DFT results

tungsten chromium oxide (WCrO6) (#35) (strained +5.4% in shear between [010] and [001]) was studied in DFT-PBEsol, where its hole effective mass (harmonic mean over directions) equals 1.760 m_0.

Li2NbBiO6 (R3) was studied in DFT-PBE, where its hole effective mass (harmonic mean over directions) equals 2.215 m_0.

Within r²SCAN+rVV10, potassium lithium vanadium sulfide (K2LiVS4) (#70) (-2% biaxial strain parallel to (001)) is found to have a hole effective mass (harmonic mean over directions) of 1.645 m_0.

indium gallium nitride (InGaN2) (#156) was studied in LAK, where its hole effective mass (harmonic mean over directions) equals 0.288 m_0.

Within vdW-DF, cesium lutetium sulfide (CsLuS2) (#166) is found to have a hole effective mass (harmonic mean over directions) of 0.556 m_0.

Within DFT-PBEsol, barium strontium zirconium oxide (BaSrZr2O6) (#44) (remark: doubtful) is found to have a hole effective mass (harmonic mean over directions) of 2.433 m_0.

Cd3Br4Cl2 (P-1) (-1.2% biaxial strain in the (100) plane) was studied in rev-vdW-DF2 (remark: doubtful), where its hole effective mass (harmonic mean over directions) equals 1.156 m_0.

MgCdS2 (R3m) (-2% biaxial strain in the (0001) plane) was studied in DFT-PBE, where its hole effective mass (harmonic mean over directions) equals 0.482 m_0, its ΔE vs. the undeformed cell equals 6.348 meV atom⁻¹ and its direction-averaged in-plane stress σip (positive for tension) equals -2.043 GPa.